Simulation summary

Q: What does r2SCAN meta-GGA give for a Ni dopant on a Si site in α-Co₂Si (1 in 8)?
A: The density of states within about 0.4 eV of the Fermi level is 0.689 states/eV per atom, the spin polarisation near the Fermi level is -43.98 %, the net spin moment of the cell is 16.65 μB and the largest spin moment on one atom is 1.488 μB.

Task: estimate the optB88-vdW result for the (001) surface of MgHf2O5 (Cmcm) (15.5 Å film).
Answer: ionization energy 5.5 eV

Task: estimate the PET-MAD-S 1.6 (machine-learned potential) result for Fr₂Li₂ZnHgSe₄ (C222).
Answer: volume 29 Å³/atom

Task: estimate the r2SCAN meta-GGA result for a (11-20)-oriented K₂PdNiH₆ surface (P-3m1) (5.6 Å film).
Answer: surface energy 0.3 J/m2